Computed values

At the AM05 level, Ag2HfP2 (C2/m) (remark: doubtful: the average over energy may be far from the value at the Fermi level itself, and can even change the other way) shows a N(E) within ~0.4 eV of E<sub>F</sub> of 0.159 states/eV per atom.
At the BEEF-vdW level, Pd3Al (P4/mbm) (remark: doubtful) shows a N(E) within ~0.4 eV of E<sub>F</sub> of 0.557 states/eV per atom.
At the r²SCAN-L level, Ag<sub>12</sub>Zn<sub>3</sub>Ga (P4/mmm, tetragonal) shows a N(E) within ~0.4 eV of E<sub>F</sub> of 0.287 states/eV per atom.
According to r²SCAN+SOC, a neutral vacancy on the Ti sublattice (next to 1 Co, 5 Pt, 5 Si and 4 Ti) in Ti<sub>4</sub>CoPt<sub>3</sub>Si<sub>4</sub> (Pm, monoclinic) (calculated in a cell of 24 atoms) has a N(E) within ~0.4 eV of E<sub>F</sub> of 0.627 states/eV per atom.
According to r²SCAN+D3(BJ), a neutral native Ir interstitial in La<sub>2</sub>TiIr<sub>4</sub>Ge<sub>3</sub> (P-4m2, tetragonal) (calculated in a cell of 30 atoms) has a N(E) within ~0.4 eV of E<sub>F</sub> of 0.517 states/eV per atom.
According to vdW-DF3-opt1, neutral N at an interstitial site in Y<sub>2</sub>Nb<sub>2</sub>C<sub>3</sub> (P-1, triclinic) (calculated in a cell of 35 atoms) has a N(E) within ~0.4 eV of E<sub>F</sub> of 0.437 states/eV per atom.
According to vdW-DF, V substituting for Cr in HfZrCr4 (F-43m) (1 in 16) has a N(E) within ~0.4 eV of E<sub>F</sub> of 0.874 states/eV per atom.
At the r²SCAN level, Ni substituting for Pt (site 1 of 4) in Pt9Zn2Sn (P4/mmm) (1 in 18) shows a N(E) within ~0.4 eV of E<sub>F</sub> of 0.697 states/eV per atom.
According to r²SCAN, Pb-site As in Ag<sub>5</sub>Pb<sub>2</sub>O<sub>6</sub> (P-31m, trigonal) (25% As doping) has a N(E) within ~0.4 eV of E<sub>F</sub> of 0.061 states/eV per atom.
According to r²SCAN, a neutral vacancy on the Cu sublattice in PtCuTe<sub>4</sub> (P2/m, monoclinic) (calculated in a cell of 48 atoms) has a N(E) within ~0.4 eV of E<sub>F</sub> of 0.470 states/eV per atom.
At the r²SCAN+SOC level, Zr substituting for Sc in ScTaCr4 (F-43m) (1 in 4) shows a N(E) within ~0.4 eV of E<sub>F</sub> of 0.583 states/eV per atom.
At the optPBE-vdW level, a neutral vacancy on the Ti sublattice (6-fold site) in Ti<sub>10</sub>CuSb<sub>5</sub> (C2, monoclinic) (calculated in a cell of 32 atoms) shows a N(E) within ~0.4 eV of E<sub>F</sub> of 1.089 states/eV per atom.
At the SG4 level, Al-site Zn in Sc<sub>6</sub>Al<sub>2</sub>CO (Fm-3m, cubic) (sublattice concentration 1/8) shows a N(E) within ~0.4 eV of E<sub>F</sub> of 0.437 states/eV per atom.
At the rev-vdW-DF2 level, Zr substituting for Nb (3-fold site) in HfNb2WC3 (R3m) (1 in 14) shows a N(E) within ~0.4 eV of E<sub>F</sub> of 0.380 states/eV per atom.
At the HSEsol level, YbPdPb (P-62m) shows a N(E) within ~0.4 eV of E<sub>F</sub> of 0.444 states/eV per atom.
According to TM, InNiBi (F-43m, cubic) has a N(E) within ~0.4 eV of E<sub>F</sub> of 0.464 states/eV per atom.